At the HSEsol level, a sheet of PdZrMoSe6 (Cm) (2 layers) (remark: doubtful) shows a work function of 5.82 eV.
According to HSE, the (110) Heusler FeCo₂Ga surface (thickness t = 8.0 Å) (remark: doubtful) has a work function of 4.56 eV.
At the GGA-PBEsol level, KRb₃Cl₈F₄ (I4/mmm) shows a volume of 25.9 Å³/atom.
According to GGA-PBEsol, AgIn₄AlTe₈ (P4̄2m) has a bulk modulus of 27 GPa.
At the vdW-DF-cx level, the (100) surface of NaAg4Cl5 (I4/mmm) (3.9 Å film) shows an electron affinity of 3.66 eV.
According to r²SCAN, Ca₃RhSn₃ (C2/m) has a lattice constant a of 11.29 Å, a lattice constant b of 4.630 Å, a lattice constant c of 15.22 Å, a density of 5.131 g/cm³, a mean distance to the nearest neighbour of 2.926 Å and a β of the conventional cell of 109.5 °.
At the r²SCAN level, Cd_Cu (site 1 of 3) in Cu₃Ga₃Se₂Te₄ (C2) (substituted fraction x = 1/6) shows a lattice constant a of 36.24 Å, a lattice constant b of 5.966 Å, a lattice constant c of 5.955 Å, a mean distance from the doped site to its 4 nearest neighbours of 2.740 Å and a change in volume per atom of 4.265 %.
At the PBEsol+U level, a neutral Pb vacancy in UPb2TeO8 (P21/c) (24-atom cell) (remark: doubtful) shows a theoretical widest gap near the Fermi level of 1.341 eV.
According to HISS+SOC, an ultrathin sheet of Sr₂ZnO₂I₂ (I4/mmm) (number of layers: 1) has an electron affinity of 2.77 eV.
According to r²SCAN, K₄ICl₃ (Pm3̄m) has a hole mass (harmonic mean over directions) of 1.371 m_e, a shear modulus (Hill average) of 8.84 GPa, a Young's modulus (Hill average) of 22.43 GPa, an energy of mixing from KCl and KI in the Fm-3m structure of 48.99 meV/atom, a Poisson's ratio (Hill average) of 0.269 and a longitudinal speed of sound in a polycrystal of 3.490 km/s.
At the GGA-PBEsol level, Ca2ScPd4Ge3 (P-4m2) shows a density of states within about 0.4 eV of the Fermi level of 0.580 states/eV per atom.
At the r2SCAN+D3(BJ) level, V substituting for Mo (site 3 of 4) in TaMo4Se10 (P1) (1 in 8) (remark: doubtful: it includes the strain energy of another functional's geometry) shows a substitution energy of -0.19 eV.
At the LDA level, the (112̄0) InAl₃As₂Sb₂ surface (R3m) (thickness t = 6.4 Å) shows an electron affinity of 4.92 eV.
At the GGA-PBEsol level, the (010) surface of V5MnRu6 (Cmmm) (6.3 Å film) (remark: not the ground state) shows a mean distance to the nearest neighbour of 2.511 Å, a distance between the film's outermost nuclei of 4.362 Å and a shortest distance between two atoms of 2.462 Å.
At the rVV10 level, a sheet of PtV2Se6 (C2/m) (2 layers) shows a density of states within about 0.2 eV of the Fermi level of 0.388 states/eV per atom, a spin polarisation near the Fermi level of 44.39 % and a largest spin moment on one atom of 1.157 μB.
According to r²SCAN, Sb substituting for Hf in HfNi2Si2 (I4/mmm) (1 in 5) has a lattice constant a of 3.782 Å, a lattice constant c of 9.558 Å, a mean distance from the doped site to its 16 nearest neighbours of 2.998 Å and a change in volume per atom of 2.438 %.
At the HSE level, a film with its surfaces parallel to the (100) planes of Fe₂Pt₂Ni₅ (about 12 Å thick, orientation given in the ordered crystal's axes, with palladium in place of the outermost nickel) shows a density of states within about 0.2 eV of the Fermi level of 0.343 states/eV per atom, a spin polarisation near the Fermi level of -16.89 % and a largest spin moment on one atom of 3.367 μB.
At the HSE level, the (110) Pd₄In₃Al surface (P4/mmm) (thickness t = 8.9 Å) shows a theoretical band gap of 0.00 eV.
In the lab, Sc2Se3 (Fddd) shows a band gap of 2.13 eV. At the HSE03 level, scandium(III) selenide (Sc₂Se₃) (P2₁/m) shows a theoretical band gap of 1.70 eV.
According to r²SCAN, Ti_Si in Hf₅Si₃ (P6₃/mcm) (substituted fraction x = 1/12) has a density of states within about 0.4 eV of the Fermi level of 0.547 states/eV per atom.
At the SevenNet-l3i5 (machine-learned potential) level, RhNiCu₂ (C2/m) shows a formation energy of 0.03 eV/atom.
According to HSE, a film with its surfaces parallel to the (112̄0) planes of AgCu₂ (slab thickness ca. 8 Å, Miller indices {211} in the underlying cubic lattice, Al substitution at the outermost Ag positions) has a theoretical band gap of 0.00 eV.
At the HSEsol level, the (010) surface of Ca2AgCu2 (C2/c) (5.6 Å film) shows a work function of 3.10 eV.
At the GGA-PBEsol level, Sb_W in WAlO₄ (C2/m) (substituted fraction x = 1/6) shows a lattice constant a of 9.142 Å, a lattice constant b of 5.773 Å, a lattice constant c of 4.557 Å, a mean distance from the doped site to its 6 nearest neighbours of 1.992 Å and a change in volume per atom of 1.062 %.
At the GGA-PBEsol level, the (001) surface of Ni8InSn2 (Immm) (5.5 Å film) shows a surface energy of 2.06 J/m2.
At the revPBE0 level, Sn substituting for Bi in FeBi2HfO6 (P21/c) (1 in 8) (remark: doubtful: the result may owe much to the strain of another method's geometry) shows a theoretical widest gap near the Fermi level of 1.237 eV and a theoretical gap between filled and empty levels of 1.237 eV.
At the HSE level, neutral V_Se (site 1 of 2) in W₃MoSe₂Te₆ (P3m1) (supercell of 36 atoms) shows a theoretical widest gap near the Fermi level of 0.530 eV and a theoretical gap between filled and empty levels of 0.530 eV.
According to r2SCAN+rVV10, the (100) MoNiSi surface (Pnma) (thickness t = 6.0 Å) (remark: doubtful: it includes the strain energy of another functional's geometry) has a surface energy of 3.29 J/m2.
According to GGA-PBEsol, the (110) surface of Mn3Pt2Ni5 (Pmmm) (8.4 Å film) has a net magnetic moment of 1.38 μB/atom.
At the PBEsol+D3 level, InGa2AlP4 (Pmm2) shows a theoretical widest gap near the Fermi level of 1.442 eV and a theoretical gap between filled and empty levels of 1.442 eV.
According to HSE12s, a film with its surfaces parallel to the (0001) planes of MoRu₂ (approximately 13 Å thick, with Ni on the outermost Ru sites) has a work function of 3.87 eV.
At the MACE-MPA-0 (machine-learned potential) level, In_Ga in Rh₇Ga (Fm3̄m) (substituted fraction x = 1/4) shows a substitution energy of 0.73 eV.